DFT results

Crystal & Space group & Case & Functional & Remark & Result \\
\hline
gas-phase reaction Mo(CH2CHCH2)Cp(CO)2 → MoCp(CO)2 + CH2CHCH2 & - & - & a collision-limit estimate on CCSD(T)//PBE0-D3(BJ) with Lindemann falloff & not checked against measurements; a ground state's spin is unsure; the program warned about an electronic state & log10 of an upper bound on the rate constant in s⁻¹ (300 °C, in 100 Pa of N2) -11.7 \\
gas-phase dissociative ionization e⁻ + GaCl2(dmp) → GaCl(dmp) + Cl⁺ + 2 e⁻ & - & dmp: 3-dimethylaminopropyl & r2SCAN-D4//ωB97X-D3(BJ) & not checked against measurements & thermochemical threshold energy at 0 K 17.63 eV \\
AlN (aluminum nitride) & - & N_Al, net spin 1 μB at charge -1 and 2 μB at charge -2 & HISS & from an extrapolated curve; such values missed their lab check & relaxation energy (charge -2, from the geometry of charge -1) 4.67 eV \\
hydroxylated α-Al2O3(0001) with 15.3 bridging OH/nm², after adsorption of 1.5 HF/nm² & - & removal of one surface atom as H2O(g), 1.37 nm² cell & r2SCAN+rVV10 & not checked against measurements; a rebuilt layer, which a real surface needn't reach; an upper bound & removal energy (at the easiest site found, with any ligands taken from the surface) 0.67 eV \\
an O vacancy in amorphous In-Ga-Zn oxide (In:Ga:Zn = 1:3:6) & - & Fermi level at the conduction band minimum, against ½O2 & r²SCAN & a learned potential made the glass; not checked against measurements & standard deviation over samples of the lowest formation energy plus long-range migration barrier (charge +2) 0.40 eV \\
pristine RuAl(110) & - & surface Ru atom (bonded to 6 Al and 4 Ru, and to 2 C of the adsorbate; 0.1 Å above the adsorbate-free surface's top heavy atom; one of 2 alike) beside intact adsorbed pyrrole, coverage 1.00 per nm² & r2SCAN ΔSCF on r2SCAN+rVV10 geometries & its lab check passed, but had no case like this & core-level Ru 3d5/2 binding-energy shift (relative to the substrate's own line) 0.26 eV; initial-state part of the Ru 3d5/2 shift (relative to the substrate's own line) 0.19 eV; final-state (screening) part of the Ru 3d5/2 shift (relative to the substrate's own line) 0.07 eV \\
gas-phase dissociation InMe2Et → InMe2 + C2H5 & - & - & ωB97M-V//ωB97X-D3(BJ) & not checked against measurements & bond dissociation energy at 0 K 2.49 eV \\
diamond cubic Si & Fd-3m & interstitial Y, charge +2, spin 1/2, about C3v symmetry, nucleus: Y with 10 Si at 2.55 to 2.87 Å, part of the defect and with the most spin & HSE06 & hardly checked against measurements for such a metal; the orbital term is left out, and may be large; the isotropic part lacks core polarization & principal ⁸⁹Y hyperfine value (smallest in size) 2.08 MHz; principal ⁸⁹Y hyperfine value (middle in size) 2.08 MHz; principal ⁸⁹Y hyperfine value (largest in size) -3.62 MHz \\
amorphous indium gallium zinc oxide with an atomic ratio of In:Ga:Zn = 2:1:3 & - & O vacancy (charge +1; the missing O was bonded to 1 In and 2 Zn; nearest metals In at 1.4 Å, Zn at 2.5 Å, Zn at 2.8 Å, In at 3.0 Å and Zn at 3.2 Å) & HSE06 & not checked against measurements; a learned potential made the glass & energy relative to the mean of the two neighbouring charge states (positive if this form is never stable) 0.85 eV \\
complexation reaction [SiF4(H2O)2] + F⁻ ⇌ [SiF5(H2O)]⁻ + H2O in aqueous solution & - & - & LC-ωPBE-D3(BJ)/SMD//B3LYP-D4 with no outer waters & the same calculation in ωB97M-V/SMD missed its lab check; the method's mean absolute error on like measurements is 8.8 log units & log10 of the binding constant at 25 °C 20.9 \\
reaction [Au(H2O)2]⁺ + C2H4NO2⁻ ⇌ [Au(C2H4NO2)(H2O)] + H2O in water & - & ligand, in any protonation state: glycinate & PBE0-D3(BJ)/SMD//B3LYP-D4 with 12 explicit outer waters & the same calculation in ωB97M-V/SMD missed its lab check; the method's mean absolute error on like measurements is 2.2 log units & log10 of the binding constant at 25 °C 9.7 \\
monoclinic InGaZnO4 (IGZO) & #10 & Si_Ga-Si_Ga, Ga and Zn ordered in rows, charge +2, Ci but nearly C2h symmetry, local vibrational mode: the 3rd highest of 8 & r²SCAN & - & share of the mode's kinetic energy (on one of the defect's two Si) 0.23; share of the mode's kinetic energy (on the other of the defect's two Si) 0.21; share of the mode's kinetic energy (on an O 1.66 Å from the defect's Si, the highest in share of 4 such) 0.14; share of the mode's kinetic energy (on an O 1.66 Å from the defect's Si, the 2nd highest in share of 4 such) 0.13; share of the mode's kinetic energy (on an O 1.66 Å from the defect's Si, the 3rd highest in share of 4 such) 0.12; share of the mode's kinetic energy (on an O 1.66 Å from the defect's Si, the 4th highest in share of 4 such) 0.11 \\
amorphous indium gallium zinc oxide with an atomic ratio of In:Ga:Zn = 3:1:1 & - & O atom (bonded to 3 In and 1 Zn; 3.28 Å from the defect) at an O vacancy holding one H (charge +1; as H on metal; the missing O was bonded to 3 In; nearest metals In at 2.0 Å, In at 2.1 Å, In at 2.2 Å, In at 3.2 Å and Ga at 3.6 Å) & r²SCAN & such values missed their lab check; a learned potential made the glass & quadrupole coupling C_Q of ¹⁷O 3.50 MHz; field-gradient asymmetry η 0.49 \\
clean C54-TiSi2(001) & - & reaction [C6H6N]* + Hf(NMe2)4 → NMe2* + [C6H6N]Hf(NMe2)3 (Hf(NMe2)4 = tetrakis(dimethylamido)hafnium) at a full inhibitor layer of aniline (bound by aniline → C6H6N* + H*; 4.5 per nm²), 1.57 nm² cell & r2SCAN+rVV10 & not checked against measurements; a surface atom is drawn up, over an unknown barrier; an inhibitor lifts off the surface, over an unknown barrier; from a constrained structure, not a true saddle; the slab has a lower form & transition-state energy (relative to the separated reactants) 3.72 eV; activation barrier (from the adsorbed state) 4.37 eV \\
isolated neutral V–Au atom pair & - & lowest electronic state found, relative to the separate atoms & scalar-relativistic r2SCAN & not checked against measurements; r2SCAN's free V atom has a configuration that isn't the lowest in CCSD(T) & interaction energy (1 Å apart) 155.4 eV; interaction energy (1.1 Å apart) 96.95 eV; interaction energy (1.2 Å apart) 61.05 eV; interaction energy (1.3 Å apart) 38.60 eV; interaction energy (1.4 Å apart) 24.27 eV; interaction energy (1.5 Å apart) 14.91 eV \\
monoclinic Hf0.5Zr0.5O2, space group P21/c, doped with lead (3.12% of cation sites) and containing 1.56% compensating oxygen vacancies & - & stress-free, one quasi-random Zr16Hf15PbO63 cell & r2SCAN+rVV10 & - & effective coordination number of Pb 5.5; mean bond length of Pb 2.397 Å; effective coordination number of Hf 6.7; mean bond length of Hf 2.125 Å; effective coordination number of Zr 6.6; mean bond length of Zr 2.140 Å \\
rhombohedral LaAlO3 & R-3c & vacancy of La next to a vacancy of O, in its lowest form at each charge & r²SCAN & rough, as the host's stress is far from linear; not checked against measurements & relaxation volume (charge -1, Fermi level at the valence band top) -1.3 Å³; relaxation volume (charge -1, Fermi level at the conduction band bottom) -0.3 Å³; slope of the formation energy with tensile biaxial strain in the (001) plane (charge -1, Fermi level at the valence band top) 87 meV/%; slope of the formation energy with tensile strain under uniaxial stress along [100] (charge -1, Fermi level at the valence band top, minimum over orientations) -37 meV/%; slope of the formation energy with tensile strain under uniaxial stress along [100] (charge -1, Fermi level at the valence band top, maximum over orientations) 48 meV/% \\
bare (0001) face of cobalt & - & reaction Ru(tmm)(CO)3 → Ru(tmm)(CO)2* + CO* (Ru(tmm)(CO)3 = tricarbonyl(trimethylenemethane)ruthenium) at a full inhibitor layer of butanethiol (bound by BuSH → C4H9S* + ½ H2; 6.1 per nm²), 1.47 nm² cell, gas at 10 Pa & transition-state theory on optB88-vdW//r2SCAN+rVV10 & not checked against measurements; from a constrained structure, not a true saddle; other bonds change too; the inhibitors move aside, over an unknown barrier; the top may be a constrained point on the way into the layer; with estimated vibrations & log10 of the rate constant of the reaction from the adsorbed state in s⁻¹ (250 °C) -55.1 \\
tetragonal RhSn2 & #140 & r2SCAN structure & r2SCAN+SOC + Boltzmann transport with a constant mean free path & the same calculation in r2SCAN missed its lab check & apparent carrier density from the size of the mean Hall coefficient at 295 K 3.84 ×10²² cm⁻³; Hall mobility at 295 K per nm of mean free path 1.04 cm²/(V s) \\
Gd-substituted wurtzite Al0.83Sc0.17N (2.08% cation-site substitution) & - & stress-free, one quasi-random Al39Sc8GdN48 cell, single domain & LDA & not checked against measurements & piezoelectric constant e33 2.12 C/m²; piezoelectric constant e31 -0.73 C/m²; piezoelectric constant e15 -0.35 C/m²; piezoelectric constant e31,f of a clamped film -1.78 C/m² \\
surface reaction PH2* → PH* + H* on the Si-terminated IrSi(011) surface (axes b < a < c) & - & - & harmonic transition-state theory on optB88-vdW//rev-vdW-DF2 & the same calculation in rev-vdW-DF2 missed its lab check on barriers & log10 of the forward rate constant in s⁻¹ (200 °C) 7.3; log10 of the forward rate constant in s⁻¹ (300 °C) 8.3; log10 of the forward rate constant in s⁻¹ (400 °C) 9.1; log10 of the backward rate constant in s⁻¹ (300 °C, per site at unit coverages) 7.5 \\
amorphous indium gallium zinc oxide with an atomic ratio of In:Ga:Zn = 1:1:2 & - & O atom (bonded to 2 In and 1 Zn; 2.78 Å from the defect) at interstitial H (charge -1; as H on metal; nearest metals In at 1.8 Å, In at 1.9 Å, Zn at 2.2 Å, Zn at 2.9 Å and Zn at 3.2 Å) & HSE06 on r2SCAN geometries & such values missed their lab check; a learned potential made the glass; usually not the lowest form at this charge; includes a lasting rearrangement of the glass & quadrupole coupling C_Q of ¹⁷O 5.01 MHz \\
AlSb (aluminum antimonide) & - & B_Sb, charge -2, no free-carrier scattering, 1e20 defects/cm³, 300 K, relaxation-time approximation & HSE06 (partly with r2SCAN force constants) + T-matrix and Boltzmann transport & the same calculation in r2SCAN missed its lab check on dopants that give free carriers; the defect's scattering is probably a little low & phonon frequency (below which 50% of the heat is carried) 1.1 THz; phonon mean free path (below which 50% of the heat is carried) 580 nm \\
amorphous Ta2O5 with 4.7 OH per nm² & - & bis(acetylacetonato)dioxomolybdenum adsorbed, 1.27 nm² cell & transition-state theory on ωB97M-V//r2SCAN+rVV10 & not checked against measurements; one patch of a glass that a learned potential made; the slab has a lower form & Arrhenius activation energy of molecular desorption (250 °C) 1.83 eV; log10 of the rate constant of molecular desorption in s⁻¹ (150 °C) -0.2; log10 of the rate constant of molecular desorption in s⁻¹ (250 °C) 4.0; log10 of the rate constant of molecular desorption in s⁻¹ (350 °C) 6.8; log10 of the rate constant of molecular desorption in s⁻¹ (450 °C) 8.8 \\
elementary step SiH4* + Cl* → SiH3* + HCl* on Ni/Si-terminated NiSi(111) & - & - & rev-vdW-DF2 & DFT didn't follow the whole path & Si-H distance in the transition state (breaking bond) 2.05 Å; H-Cl distance in the transition state (forming bond) 1.66 Å; magnitude of the transition state's imaginary frequency (rigid slab) 854 cm-1; net Bader charge on the adsorbate in the transition state -0.32 e; zero-point correction to the forward barrier -0.10 eV \\
amorphous Si3N4 with NH2 and NH surface densities of 4.3 and 4.3 nm⁻², respectively & - & C atom (bonded to H and 2 C; one of 4 alike) of intact adsorbed MgCp2, coverage 0.86 per nm² & r2SCAN on r2SCAN+rVV10 geometries & one small patch, and a learned potential made the glass; the surface is metastable, as it has a lower form; partly dissociated, with a bond stretched by over 18% & Bader charge of C (ground state) -0.20 e; Bader charge of C (with the core hole, counting its charge) -1.25 e; adsorbate's gain of Bader electrons with the core hole (which overstates the charge transfer) 0.11; range of the initial-state C 1s shifts over the like atoms (highest less lowest) 0.08 eV \\
the gas-phase dissociative electron attachment e⁻ + HfCp(NMe2)2 → HfCp(NMe2) + NMe2⁻ & - & - & ωB97M-V//ωB97X-D3(BJ) & not checked against measurements; spin-contaminated & thermochemical threshold energy at 0 K 3.41 eV \\
reaction Ti(N(CH3)2)* + H* → Ti* + HN(CH3)2* on N/Ti-terminated TiN(100) & - & - & harmonic transition-state theory on rev-vdW-DF2 & this method missed its lab check on barriers; the saddle is only one stage's, and another may be higher; DFT didn't follow the whole path & log10 of the forward rate constant in s⁻¹ (200 °C, per site at unit coverages) -1.2; log10 of the forward rate constant in s⁻¹ (300 °C, per site at unit coverages) 1.5; log10 of the forward rate constant in s⁻¹ (400 °C, per site at unit coverages) 3.4; log10 of the backward rate constant in s⁻¹ (300 °C, per site at unit coverages) 7.9 \\
reaction Ru(cod)* + O* → Ru* + cyclo[CH(O)CH2CH2CHCHCH2CH2CH]* on Ru(0001) & - & cod: 1,5-cyclooctadiene & r2SCAN+rVV10//rev-vdW-DF2 & this method puts whole depositions too far uphill & reaction energy (each species adsorbed separately) 0.84 eV \\
amorphous indium-gallium oxide (1:5 In:Ga) & - & In atom (bonded to 5 O; 3.87 Å from the defect) at an O vacancy (charge 0; the missing O was bonded to 4 Ga; nearest metals Ga at 1.3 Å, Ga at 1.6 Å, Ga at 2.3 Å, Ga at 2.3 Å and Ga at 3.4 Å) & HSE06 on r2SCAN geometries & such values missed their lab check, which had only other elements; a learned potential made the glass & quadrupole coupling C_Q of ¹¹⁵In 449 MHz \\
isolated W adatom on Mo(110) with 25% Ni in the top layer & - & - & r2SCAN+rVV10 & this method missed its lab check on metal adatoms; the program warned about an electronic state; the added element's arrangement is assumed & adsorption energy from the free atom (negative if bound) -6.756 eV \\
intermediate in the aqueous cleavage of the Si-H bond of Si(SiH3)(OH)2-H (a cluster model of silicon) by HF2⁻ & - & 3 further explicit waters, etchant at 1 mol/L, associative path; at this point: adduct & ωB97M-V/SMD//B3LYP-D4 & - & Si-H Wiberg bond order (bond to the leaving group) 0.86; intrinsic atomic orbital charge on the central Si 1.26 e; intrinsic atomic orbital charge on the leaving H -0.22 e; Si-F Wiberg bond order (new bond) 0.41 \\